First-principles data

Task: estimate the r2SCAN result for tetragonal NaLiBi2Te4 (I-4m2, no. 119) (superlattice with 1/1 periodicity).
Answer: formation energy from the elements -0.59 eV/atom

Q: What does PET-OMat-S (machine-learned potential) give for orthorhombic Ni2GeSi (Pmm2, no. 25)?
A: The atomic volume is 12.4 Å³/atom.

Task: estimate the r2SCAN result for orthorhombic CoCuAlAs (Pmn21, no. 31) (remark: doubtful: it includes the strain energy of another functional's geometry).
Answer: formation energy from the elements -0.13 eV/atom

Q: What does rVV10 give for orthorhombic TaWMo4 (Cmmm, no. 65) (superlattice with 1/1 periodicity)?
A: The DOS within ~0.4 eV of E_F is 0.538 states/eV per atom.